{"formula": "Ruddlesden-Popper phase Sr3Ti2O7", "case": "(001) film at +2% biaxial strain, space group Cmc21, the ideal Ruddlesden-Popper cell's axes a ≤ b, single domain at 0 K and fixed strain", "xc": "DFT (PBEsol)", "remark": "the same calculation in r2SCAN+rVV10 missed its lab check; functionals give different space groups; the cell is polar, so this may be a frozen ferroelectric's response", "directionally averaged static relative permittivity ε_r": 71.7, "zero-frequency dielectric constant for E ⊥ film plane": 24.3, "static dielectric constant ε_0 in the a direction": 95.4, "ε_b(0)": 95.4, "static ε_r along c": 24.3}
{"formula": "ordered Hf0.5Zr0.5O2", "sg": "Pc", "case": "carbon atom occupying an oxygen lattice site paired with an interstitial hydrogen atom, polar orthorhombic phase, Hf and Zr in alternate (001) planes, charge 0, spin 1/2, on the O site with 2 Hf and 1 Zr at a mean 2.11 Å, about C1 symmetry, nucleus: O with 2 Zr at 2.03 to 2.14 Å and 1 Hf at 2.18 Å, 2.76 Å from the atom with the most spin", "xc": "r²SCAN on HSE06 geometries", "remark": "this charge is never the stable one", "nuclear quadrupole coupling constant of ¹⁷O [MHz]": 1.24, "atomic spin population (Voronoi partitioning) [electrons]": 0.045}
{"formula": "the gas-phase reaction NiCl2(thf) → NiCl2 + THF", "case": "thf: tetrahydrofuran", "xc": "ωB97M(2)//PBE0-D3(BJ)", "remark": "this method missed its lab check", "bond dissociation energy at 298 K (as an enthalpy) [kJ mol⁻¹]": 99.6}
{"formula": "the gas-phase ion-pair formation e⁻ + WSF → WS⁺ + F⁻ + e⁻", "xc": "ωB97M-V//ωB97X-D3(BJ)", "remark": "not checked against measurements", "thermodynamic energy threshold E_thr at 0 K [eV]": 10.25}
{"formula": "rutile TiO2 supercell (8 formula units) containing 1 oxygen vacancy and 2 Er substituting for Ti", "case": "lowest-energy ordering found, stress-free Imm2 structure, ideal rutile setting with a ≤ b", "xc": "DFT (PBEsol)", "remark": "the same calculation in r2SCAN+rVV10 missed its lab check; undoped rutile TiO2 comes out much too soft", "soft phonon frequency for polarization along a [cm-1]": 213, "soft-mode wavenumber along b [cm-1]": 213, "frequency of the c-polarised soft phonon [cm-1]": 117, "soft-mode fraction of the ionic dielectric tensor component ε_ion,aa": 0.15, "soft-mode fraction of the ionic dielectric constant along b": 0.15, "Δε_soft/ε_ion along c": 0.22}
{"formula": "IGZO (InGaZnO4)", "sg": "P2/m", "case": "gallium-on-zinc antisite paired with a vacant indium site, Ga/Zn row ordering, q = -2, In site with 6 In–O bonds of 2.15–2.21 Å", "xc": "r2SCAN meta-GGA", "remark": "such values missed their lab check", "initial-state O 1s core-level binding energy shift relative to the pristine crystal for an atom 1.2 Å from the defect center [eV]": -1.13, "initial-state O 1s core-level binding energy shift relative to the pristine crystal for an atom 2.0 Å from the defect center [eV]": -0.05, "initial-state chemical shift of the O 1s binding energy with respect to the defect-free host, averaged over 2 atoms located 2.8 Å from the center of the defect [eV]": -1.43, "initial-state chemical shift of the O 1s binding energy with respect to the defect-free host, averaged over 2 atoms located 3.1 Å from the center of the defect [eV]": 0.01, "initial-state chemical shift of the O 1s binding energy with respect to the defect-free host, averaged over 2 atoms located 3.3 Å from the center of the defect [eV]": -1.44, "O 1s binding energy shift from the defect-free crystal in the initial-state approximation, for one atom 4.0 Å from the defect centre (lower value of 2 site types at this distance) [eV]": -1.71}
{"formula": "baddeleyite-type hafnium oxide", "case": "nickel atom occupying a hafnium lattice site, charge -1, spin 1/2, about C1 symmetry, nucleus: Hf with 7 O at 2.04 to 2.25 Å, 3.78 Å from the atom with the most spin", "xc": "HSE06 hybrid DFT", "remark": "hardly checked against measurements for such a metal; the ground state is unsure; the isotropic part lacks core polarization", "principal component of A(¹⁷⁷Hf) with the smallest absolute value [MHz]": -3.75, "principal component of A(¹⁷⁷Hf) with the second-largest magnitude [MHz]": -3.80, "principal component of A(¹⁷⁷Hf) with the largest absolute value [MHz]": -6.91}
{"formula": "MoCl4 adsorbed on B-precovered Mo(110) with 23.2 B atoms per nm²", "case": "slab area 1.12 × 10⁻¹⁴ cm² per cell", "xc": "RPBE//rev-vdW-DF2", "remark": "the same calculation in rev-vdW-DF2 missed its lab check on clean surfaces; an adsorbed state may be short-lived; it may split as it lands", "shift in adsorption energy vs. the clean surface (positive if weaker) [eV]": 1.56}